DFT results

According to DFT-PBEsol, epsilon-iron monosilicide (temperature: 300) has a phonon contribution to the thermal conductivity along c at 300 K (Peierls–Boltzmann equation, GGA-PBEsol) of 23.44 W/m-K. In experiments on it, the thermal conductivity is 10.1 W/(m K) (293 K).

At the DFT-PBEsol level, YAgTe2 in P-421m (temperature: 300) shows a phonon contribution to the thermal conductivity along c at 300 K (Peierls–Boltzmann equation, GGA-PBEsol) of 1.25 W/m-K.